Q: What does r²SCAN give for TaPt3 in P21/m?
A: The enthalpy of formation is -0.77 eV/atom.

Q: What does r²SCAN give for NiHfS2 in P3m1 (temperature: 600, doping: 21)?
A: The m*_cond (n-type, n = 10²¹ cm⁻³, T = 600 K) is 0.98 mₑ, the Nv*K* at 600 K for an electron density of 10²¹ cm⁻³ is 6.4, the best-axis power factor S²σ at optimal electron doping at 600 K for a relaxation time of 10 fs is 78.1 μW/(cm K²), the conductivity effective mass m*c at 600 K for a hole concentration of 10²¹ cm⁻³ is 0.65 mₑ, the p-type Fermi surface complexity factor Nv*K* (10²¹ cm⁻³, 600 K) is 1.2 and the best-axis power factor S²σ at optimal hole doping at 600 K for a relaxation time of 10 fs is 15.3 μW/(cm K²).

Q: What does PBEsol give for ScTiC2 in R-3m (wavelength: 633, thickness: 10)?
A: The CIELAB b* is 5, the C* is 5, the flat-surface absorptance averaged over the solar spectrum is 38 %, the visible light transmittance of a film 10 nm thick is 36 %, the bandwidth of hyperbolic dispersion is 0.00 eV and the absolute reflectance anisotropy between polarizations at 633 nm is 1 points.

Task: estimate the isotropic Eliashberg theory in PBEsol result for CaAuCd2 in Cmcm.
Answer: isotropic Eliashberg Tc 0.0 K

Q: What does r²SCAN, for the best-conducting or the mean polarisation give for BaPd2P2 in I4/mmm (wavelength: 633, thickness: 10) (remark: above a zero of ε1 at 1.81 eV that is too damped to count)?
A: The lowest plasmon energy for the electric field along the most conductive direction or averaged over directions is 12.32 eV.

Q: What does HSE06, on the structure from r²SCAN, of the electrons alone, at long wavelengths give for LiMgF3 in Pna21?
A: The n (HSE06) is 1.394 and the HSE06 birefringence is 0.000.

Q: What does PBEsol with the coupling to phonons give for Zr2NbMoC4 in P-6m2?
A: The Sommerfeld coefficient is 13.42 mJ/(mol K²).

Q: What does PBEsol give for ThNi2Si2 in I4/mmm (compare: structure)?
A: The Eg (PBEsol) is 0.00 eV.

Task: estimate the HSE06 result for SrAg2Sn2Te4 in R-3m.
Answer: theoretical electronic band gap 1.23 eV

Q: What does anisotropic Eliashberg theory in r²SCAN give for Sr5Al5Si3H2 in R3m?
A: The Tc (anisotropic Eliashberg, r2SCAN) is 1.6 K.

Task: estimate the r²SCAN, of the electrons alone, at long wavelengths result for TlAuCl4 in P4/mcc.
Answer: n_max − n_min 0.460 and index of refraction 2.225

Q: What does r²SCAN+D4 give for Hg4ZrCl5 in Cmmm?
A: The lowest principal plasma energy is 0.14 eV, the plasmonic figure of merit −ε′/ε″ at 633 nm is 0.00, the R at 633 nm is 43 % and the flat-surface absorptance averaged over the solar spectrum is 59 %.